Simulation summary

At the DFT-PBEsol level, the (010) surface of AlBN2 (No. 8) (6.7 Å film) shows a mean distance to the nearest neighbour of 1.560 Å, a distance between the film's outermost nuclei of 5.797 Å and a shortest distance between two atoms of 1.342 Å.
According to r2SCAN+D3(BJ), a two-dimensional (2D) nanosheet of NbWSe4 (No. 12) (1 layer) has a mean distance to the nearest neighbour of 2.545 Å, a height between the outermost atoms of 3.394 Å, a lattice constant a of 3.390 Å and a lattice constant b of 5.868 Å.
According to DFT-PBE, the (11-20) surface of RuMo (No. 166) (5.5 Å film) has a mean distance to the nearest neighbour of 2.595 Å, a distance between the film's outermost nuclei of 3.738 Å and a shortest distance between two atoms of 2.584 Å.
At the DFT (LDA) level, a thin (100)-oriented layer of NiSi (about 10 Å thick, with Al for the outermost Si) shows a mean distance to the nearest neighbour of 2.260 Å, a height between the outermost atoms of 9.312 Å and a distance from a replaced site to the nearest atom of the rest of the film of 2.316 Å.
According to DFT (LDA), the (100) surface of rutile GeO2 (No. 136) (11.0 Å film) has a mean distance to the nearest neighbour of 1.853 Å, a distance between the film's outermost nuclei of 10.74 Å and a shortest distance between two atoms of 1.817 Å.
According to DFT-PBEsol, the (010) surface of TiTa (Cmmm) (6.9 Å film) has a mean distance to the nearest neighbour of 2.717 Å, a distance between the film's outermost nuclei of 4.398 Å and a shortest distance between two atoms of 2.708 Å.
According to DFT-r2SCAN, the (001) surface of CaBi2 (No. 63) (11.3 Å film) has a mean distance to the nearest neighbour of 3.203 Å, a distance between the film's outermost nuclei of 9.321 Å and a shortest distance between two atoms of 2.986 Å.
At the DFT-r2SCAN level, the (001) surface of Mg4Zn3O7 (No. 12) (13.4 Å film) shows a mean distance to the nearest neighbour of 2.044 Å, a distance between the film's outermost nuclei of 12.21 Å and a shortest distance between two atoms of 1.959 Å.
According to DFT-PBE, the (110) surface of rock-salt TiN (No. 225) (7.5 Å film) has a mean distance to the nearest neighbour of 2.027 Å, a distance between the film's outermost nuclei of 5.936 Å and a shortest distance between two atoms of 1.983 Å.
According to DFT-PBE, the (110) surface of ZnO (No. 216) (9.8 Å film) has a mean distance to the nearest neighbour of 1.946 Å, a distance between the film's outermost nuclei of 8.166 Å and a shortest distance between two atoms of 1.872 Å.
According to DFT-PBEsol, the (11-20) surface of AlGaAs2 (No. 156) (16.0 Å film) has a mean distance to the nearest neighbour of 2.445 Å, a distance between the film's outermost nuclei of 14.47 Å and a shortest distance between two atoms of 2.408 Å.
According to r2SCAN+D3(BJ), a two-dimensional (2D) nanosheet of TiSnSSe3 (No. 6) (1 layer) has a mean distance to the nearest neighbour of 2.532 Å, a height between the outermost atoms of 3.120 Å, a lattice constant a of 3.597 Å and a lattice constant b of 6.483 Å.
At the DFT-r2SCAN level, the (11-20) surface of SrAlSi (No. 187) (4.2 Å film) shows a mean distance to the nearest neighbour of 2.684 Å, a distance between the film's outermost nuclei of 2.357 Å and a shortest distance between two atoms of 2.375 Å.
At the DFT-PBEsol level, the (010) surface of Ni2GeSi (No. 26) (5.6 Å film) shows a mean distance to the nearest neighbour of 2.261 Å, a distance between the film's outermost nuclei of 4.157 Å and a shortest distance between two atoms of 2.221 Å.
According to DFT-PBEsol, the (10-10) surface of K2HgAs (No. 194) (9.0 Å film) has a mean distance to the nearest neighbour of 3.090 Å, a distance between the film's outermost nuclei of 7.696 Å and a shortest distance between two atoms of 2.782 Å.
According to DFT-PBE, the (100) surface of WTaO4 (No. 113) (9.9 Å film) has a mean distance to the nearest neighbour of 1.964 Å, a distance between the film's outermost nuclei of 10.13 Å and a shortest distance between two atoms of 1.885 Å.
At the DFT-PBE level, the (110) surface of RbNaClI (No. 99) (12.9 Å film) shows a mean distance to the nearest neighbour of 2.944 Å, a distance between the film's outermost nuclei of 9.859 Å and a shortest distance between two atoms of 2.635 Å.
According to DFT-r2SCAN, the (111) surface of FeCo3 (No. 221) (4.0 Å film) has a mean distance to the nearest neighbour of 2.406 Å, a distance between the film's outermost nuclei of 2.505 Å and a shortest distance between two atoms of 2.368 Å.
At the DFT-PBE level, the (110) surface of AlTaO4 (No. 12) (3.6 Å film) shows a mean distance to the nearest neighbour of 1.858 Å, a distance between the film's outermost nuclei of 2.984 Å and a shortest distance between two atoms of 1.825 Å.
At the PBE+D3(BJ) level, a two-dimensional (2D) nanosheet of BiInSb2Te6 (No. 8) (2 layers) shows a mean distance to the nearest neighbour of 3.002 Å, a height between the outermost atoms of 17.39 Å and a mean spacing of the layers of 9.988 Å.
At the DFT-PBEsol level, a thin (100)-oriented layer of WIr (about 11 Å thick, with Ni for the outermost Ir) shows a mean distance to the nearest neighbour of 2.618 Å, a height between the outermost atoms of 8.618 Å and a distance from a replaced site to the nearest atom of the rest of the film of 2.572 Å.
At the DFT-PBEsol level, the (100) surface of BaSi (No. 63) (5.0 Å film) shows a mean distance to the nearest neighbour of 2.766 Å, a distance between the film's outermost nuclei of 3.295 Å and a shortest distance between two atoms of 2.401 Å.
At the DFT-PBEsol level, the (11-20) surface of MgZnO2 (No. 160) (4.9 Å film) shows a mean distance to the nearest neighbour of 1.887 Å, a distance between the film's outermost nuclei of 3.236 Å and a shortest distance between two atoms of 1.843 Å.
At the DFT-PBEsol level, the (100) surface of ZrLi (No. 129) (6.0 Å film) shows a mean distance to the nearest neighbour of 2.948 Å, a distance between the film's outermost nuclei of 5.798 Å and a shortest distance between two atoms of 2.878 Å.
According to DFT-PBE, the (100) surface of In4GaAs5 (Imm2) (8.6 Å film) has a mean distance to the nearest neighbour of 2.588 Å, a distance between the film's outermost nuclei of 7.168 Å and a shortest distance between two atoms of 2.464 Å.
At the DFT-PBE level, the (010) surface of In2Ga3P5 (No. 8) (8.0 Å film) shows a mean distance to the nearest neighbour of 2.401 Å, a distance between the film's outermost nuclei of 6.689 Å and a shortest distance between two atoms of 2.344 Å.
At the r2SCAN+D3(BJ) level, a two-dimensional (2D) nanosheet of GaSe (No. 12) (3 layers) shows a mean distance to the nearest neighbour of 2.445 Å, a height between the outermost atoms of 14.15 Å and a mean spacing of the layers of 5.493 Å.
According to DFT-PBEsol, a (0001) film of Mg3Sn (about 10 Å thick, with Cd for the outermost Mg) has a mean distance to the nearest neighbour of 3.105 Å, a height between the outermost atoms of 7.830 Å and a distance from a replaced site to the nearest atom of the rest of the film of 3.144 Å.
According to DFT-PBE, the (11-20) surface of Zr2Pt2GeSi (No. 160) (8.7 Å film) has a mean distance to the nearest neighbour of 2.575 Å, a distance between the film's outermost nuclei of 6.652 Å and a shortest distance between two atoms of 2.459 Å.
At the DFT-PBEsol level, the (110) surface of delta-HfN (6.4 Å film) shows a mean distance to the nearest neighbour of 2.163 Å, a distance between the film's outermost nuclei of 4.616 Å and a shortest distance between two atoms of 2.162 Å.
At the DFT-PBEsol level, the (10-10) surface of wurtzite LiBr (14.3 Å film) shows a mean distance to the nearest neighbour of 2.484 Å, a distance between the film's outermost nuclei of 12.21 Å and a shortest distance between two atoms of 2.406 Å.
At the DFT-PBE level, the (010) surface of AuCuSn2 (No. 44) (10.7 Å film) shows a mean distance to the nearest neighbour of 2.678 Å, a distance between the film's outermost nuclei of 10.37 Å and a shortest distance between two atoms of 2.520 Å.